First-principles data

Formula  Space group  System  Method  Remark  eQV_zz/h (⁶⁷Zn) [MHz]  N↑ − N↓ in the atom's Voronoi cell [electrons]
B4 zinc oxide  -  carbon substituting for oxygen (C_O), charge +1, spin 3/2, about C3v symmetry, nucleus: Zn with 4 O at 1.97 Å, 3.24 Å from the atom with the most spin  r2SCAN on HSE06 geometries  this charge is never the stable one  -0.61  -0.001
IGZO (InGaZnO4)  P2/m  magnesium-oxygen pair (Mg_Zn–O_i), Ga and Zn ordered in rows, charge +1, spin 1/2, about Cs symmetry, nucleus: Zn with 4 O at 1.98 to 2.00 Å, 3.08 Å from the atom with the most spin, mean of 2 alike  r2SCAN on HSE06 geometries  -  5.39  0.000